Simulation summary

| crystal | case | functional | remark | XPS chemical shift of Ga 2p3/2 from the substrate component [eV] |
|---|---|---|---|---|
| bare β-Ga2O3(010) | surface Ga atom (bonded to 3 O, and to Cl of the adsorbate; 0.3 Å below the adsorbate-free surface's top heavy atom) beside reacted MoO2Cl2 (split into ClMoO2 (on Ga and O) and Cl (on Ga)), coverage 0.73 per nm² | HSE06 ΔSCF on r2SCAN+rVV10 geometries | its lab check passed, but had no case like this; the surface is metastable, as it has a lower form; other products may be lower | 0.15 |